V6FePt (Pm-3, no. 200) was studied in DFT (r2SCAN), where its total magnetic moment per atom equals 0.00 Bohr magnetons per atom.
Within DFT (r2SCAN), Sc3Hf4ZrN8 (R-3m) is found to have a position of the reflectivity dip of 440 nm and a reflectivity at the dip wavelength of 1 %.
Within DFT (r2SCAN), Y3SnN (Pm-3m, no. 221) is found to have an ε″ (interband, 3 eV) of 14 and an ε″ (interband, 5 eV) of 7.5.
BaIr2GaGe (P4/nmm, no. 129) was studied in DFT (r2SCAN), where its mean atoms-in-molecules (AIM) basin volume for Ba equals 22.7 Å3, its mean atoms-in-molecules (AIM) basin volume for Ir equals 23.4 Å3, its mean atoms-in-molecules (AIM) basin volume for Ga equals 14.1 Å3 and its mean atoms-in-molecules (AIM) basin volume for Ge equals 15.7 Å3.